Simulation summary

r²SCAN gives triclinic Li2W2O7 (space group P-1) a mean phonon frequency (Li) of 364 cm-1, a mean phonon frequency (W) of 194 cm-1 and a mean phonon frequency (O) of 479 cm-1.
r²SCAN predicts that hexagonal Ru7B3 (space group P63mc) (at 600 kelvin) has a median free path (heat carriers) of 8.6 nm, a median speed (heat carriers) of 3.0 km/s and a median lifetime (heat carriers) of 2.9 ps.